First-principles data

* BaGa in P-1: SevenNet-0 (machine-learned potential) atomic volume 34.8 Å^3/atom
* RbKNaAs in P6<sub>3</sub>mc: HSEsol lowest photon energy hν with α ≥ 10 μm⁻¹ 1.975 eV, reflectance R at λ = 589 nm 31.99 %, index of refraction at 589 nm 3.379, imaginary part of the refractive index at 589 nm 0.836, index of refraction at 193 nm 0.732, imaginary part of the refractive index at 193 nm 0.922
* In2Si2O7 in Fd-3m, at 5 GPa: SCAN+rVV10 electron effective mass m* 0.31 mₑ
* K<sub>2</sub>TlBr<sub>3</sub> in Immm: PET-OMat-S (machine-learned potential) incompressibility 14 GPa